DFT results

compound & symmetry & functional & remark & volumetric mass density [g/cm3] \\
\hline
HfNbGa & P4/nmm & r²SCAN & elastically unstable & 10.2 \\
WMnF$_6$ & No. 148 & r2SCAN+U & elastically unstable & 5.11 \\
Pt$_4$Si & No. 87 & r²SCAN & - & 18.1 \\
CeIr2 & Fd-3m & r²SCAN & - & 16 \\
AgBO2 & C2/m & r²SCAN & elastically unstable & 5.10 \\
TiPd4Zn5 & P4/mmm & r²SCAN & elastically unstable & 9.33 \\
Bi$_5$SnCa$_2$ & No. 44 & r2SCAN+rVV10 & - & 8.65 \\
TiNaCsS$_3$ & No. 15 & r2SCAN+rVV10 & - & 3.18 \\
Ba2MnPdO6 & R-3m & r2SCAN+U & - & 6.61 \\
CaSr$_4$Ba$_2$ & No. 12 & r²SCAN & - & 2.72 \\
Y$_4$CaSi$_3$O$_{13}$ & No. 173 & r²SCAN & - & 4.45 \\
Ag4AlF7 & C2/m & r²SCAN & elastically unstable & 5.87 \\